Calculated properties

AgSbTeO6 (P-31c) | r2SCAN | average on-site force constant of Ag: 40 N/m | average on-site force constant of Sb: 569 N/m | average on-site force constant of Te: 705 N/m | average on-site force constant of O: 234 N/m
MgZnPtO4 (Imma), holes | HSE06 + SOC | thermopower at 300 K for a doping level of 1e+18 cm⁻³: 578 μV K⁻¹ | thermopower at 300 K for a doping level of 1e+19 cm⁻³: 380 μV K⁻¹ | thermopower at 300 K for a doping level of 1e+20 cm⁻³: 192 μV K⁻¹ | thermopower at 300 K for a doping level of 1e+21 cm⁻³: 60 μV K⁻¹
Gd3CuGeS7 (P63), calculated at 300 K | r2SCAN | median heat-carrier MFP: 52 nm | median heat-carrier speed: 2.4 km/s | median phonon lifetime (heat-carrying modes): 16 ps
BaAu2SnS4 (C2221) | r²SCAN+rVV10 (remark: without LO-TO splitting) | highest-frequency Γ mode without LO–TO splitting: 352 1/cm